[PET-OMat-S (machine-learned potential)] Cr6Rh5Pt (Immm) (remark: without LO-TO splitting): ω_max(Γ) = 256 cm^-1
[SevenNet-0 (machine-learned potential)] FePd6Au5 (Cmmm) (remark: without LO-TO splitting): ω_max(Γ) = 155 cm^-1
[GGA-PBEsol] PtPd5 (C2/m) (remark: without LO-TO splitting): ω_max(Γ) = 233 cm^-1
[PET-MAD-S 1.6 (machine-learned potential)] Al2BP2As (P3m1) (remark: without LO-TO splitting): ω_max(Γ) = 690 cm^-1
[GGA-PBEsol] Pt2Pd8Bi (C2/m) (remark: without LO-TO splitting): ω_max(Γ) = 198 cm^-1
[MACE-MPA-0 (machine-learned potential)] MnPt3Sb8 (R-3) (remark: not the ground state; without LO-TO splitting): ω_max(Γ) = 223 cm^-1
[GGA-PBEsol] Co2Al3 (R-3m) (remark: without LO-TO splitting): ω_max(Γ) = 366 cm^-1
[MACE-MPA-0 (machine-learned potential)] Ti6Co7 (R-3m) (remark: without LO-TO splitting): ω_max(Γ) = 323 cm^-1
[SevenNet-l3i5 (machine-learned potential)] LaSc2NO2 (P-3m1) (remark: without LO-TO splitting): ω_max(Γ) = 502 cm^-1
[PET-OMat-S (machine-learned potential)] VAgAl2 (P4/mmm) (remark: without LO-TO splitting): ω_max(Γ) = 346 cm^-1
[GGA-PBEsol] CaYZn4 (Immm) (remark: without LO-TO splitting): ω_max(Γ) = 213 cm^-1
[GGA-PBEsol] BaRuRhP2 (I-4m2) (remark: without LO-TO splitting): ω_max(Γ) = 401 cm^-1